Simulation summary

| formula | space group | functional | bulk modulus B [GPa] |
|---|---|---|---|
| ordered In₀.₅Al₁.₅NP | P3m1, #156 | PBEsol | 106 |
| Cu₂Ag₇ | P3̄1m, #162 | r2SCAN | 112 |
| In₂Se | P2₁/m, #11 | r2SCAN | 38 |
| W5TaMo3 | Imm2 | MACE-MPA-0 (machine-learned potential) | 343 |
| Li₆Be₃SiGe₂ | Imm2, #44 | r2SCAN | 63 |
| Ba₂F₅ | Ibam, #72 | PET-MAD-S 1.6 (machine-learned potential) | 56 |
| Cu₅Co₂PtNi₆ | Cm, #8 | EAM (force field) | 150 |
| Ga₅SbAs₂Se₃ | Pmm2, #25 | r2SCAN | 48 |
| RuCo₆Rh₂ | Immm, #71 | MACE-MPA-0 (machine-learned potential) | 207 |
| half-Heusler TiNiGe | - | MACE-MPA-0+D3(BJ) (machine-learned potential) | 149 |
| ordered ZnS₀.₄Se₀.₂Te₀.₄ | Cm, #8 | PET-MAD-S 1.6 (machine-learned potential) | 59 |
| Zn4Al3 | P63/m | PBEsol | 81 |